Calculated properties

Calculations on the Hg(Zn) defect (4-fold site) in KZn4P3 in #166 (1/16 substitution) with GGA-PBEsol yield a calculated gap between filled and empty levels of 0.086 eV. With r²SCAN, we obtain for the K3BAs2(110) surface in #15 (6.3-Å-thick slab) an electron affinity of 1.40 eV. With HSE06+D3(BJ), we obtain for a sheet of Mo4ReS9Te in Cm (2 layers) (remark: doubtful: this k-mesh is coarse for a metal) a work function of 3.96 eV. With HSE12s, we obtain for Ag8Ga in #139 a calculated band gap of 0.00 eV. With r²SCAN, we obtain for the neutral Cu(Al) defect in CrCuAl2 in #123 (32-site supercell, all Δμ = 0 relative to the elemental phases) a defect formation energy of 0.71 eV. Calculations on the neutral Y(Mg) defect (site 2 of 3) in CaMg5Y4 in #123 (supercell of 40 atoms) with MS-PBEl yield a density of states within about 0.4 eV of the Fermi level of 0.985 states/eV per atom. With r²SCAN+D3(BJ), we obtain for a 2D sheet of YSiTe3 in #162 (2-layer stack) an electron affinity of 4.70 eV. Calculations on Y3GaO in Cmcm with r²SCAN yield a density of states within about 0.4 eV of the Fermi level of 0.674 states/eV per atom, a shear modulus (Hill average) of 52.22 GPa, a Young's modulus (Hill average) of 129.4 GPa, a Poisson's ratio (Hill average) of 0.239, a longitudinal speed of sound in a polycrystal of 5.245 km/s and a transverse speed of sound in a polycrystal of 3.072 km/s. With HSE, we obtain for the Ge(As) defect (site 1 of 3) in AgSn2As3 in #9 (1/18 substitution) (remark: doubtful: it includes the strain energy of another functional's geometry) a substitution energy of 0.79 eV. With r²SCAN, we obtain for the ordered W0.5Mo0.5(010) surface in #67 (8.9-Å-thick slab) a work function of 4.74 eV. Calculations on a 2D sheet of AlB2N3 with GGA-PBEsol yield an ionization energy of 5.51 eV. Calculations on the Ti(Zn) defect in stannite copper zinc germanium sulfide in #121 (1/5 substitution) with GGA-PBEsol yield a calculated widest gap near the Fermi level of 0.262 eV and a calculated gap between filled and empty levels of 0.118 eV. Experimentally, undoped Cu2ZnGeS4 (stannite, I-42m) has a band gap of 2.25 eV (300 K, direct). With r²SCAN+SOC, we obtain for the P(C) defect (next to 3 Mo and 3 Zr) in Zr2TiMoC4 in #160 (1/16 substitution) (remark: doubtful: the cell, or its vacuum, may be too small for this result) a density of states within about 0.4 eV of the Fermi level of 0.192 states/eV per atom. With r²SCAN+rVV10, we obtain for MoCu2Ru2Ni3 in #25 a density of states within about 0.4 eV of the Fermi level of 1.051 states/eV per atom and an energy of mixing from MoRu4Ni3 and MoCu4Ni3 in the Pmm2 structure of 38.83 meV/atom. Calculations on the Pd(Hf) defect in CdI2-type hafnium disulfide (1/9 substitution) with rVV10 yield a calculated widest gap near the Fermi level of 0.612 eV and a calculated gap between filled and empty levels of 0.612 eV. Experiment gives undoped HfS2 (P-3m1) a band gap of 1.96 eV (indirect). With r²SCAN, we obtain for NiAgCu12Ge2 in #44 a mean distance from Ni to its 12 nearest neighbours of 2.546 Å. Calculations on a thin (110)-oriented layer of LaCu2 (approximately 13 Å thick, with Ag on the outermost Cu sites) with HSE yield a work function of 3.35 eV. Calculations on the Bi(Te) defect (site 2 of 3) in Pb6SSe2Te3 in #1 (1/6 substitution) with mBEEF (remark: doubtful: it includes the strain energy of another functional's geometry) yield a substitution energy of 1.54 eV. With r²SCAN, we obtain for the Sc4Ru3Fe(100) surface in #139 (6.7-Å-thick slab) a calculated band gap of 0.00 eV. Calculations on the TaPd3(100) surface in #59 (11.3-Å-thick slab) with LDA yield a density of states within about 0.2 eV of the Fermi level of 0.540 states/eV per atom. With HSE12s, we obtain for the neutral Cr(Hf) defect in ordered Hf0.5Ti0.5Cr2 in #216 (supercell of 24 atoms) a density of states within about 0.4 eV of the Fermi level of 0.459 states/eV per atom. Calculations on the CoNi2(001) surface in #71 (3.7-Å-thick slab) with HSE yield a calculated band gap of 0.00 eV. Calculations on the (110) surface of TiTaMoCo in F-43m (8.7 Å film) with GGA-PBEsol yield a work function of 4.63 eV. Calculations on the AuCu4(110) surface in #139 (7.7-Å-thick slab) with GGA-PBEsol yield a work function of 4.87 eV.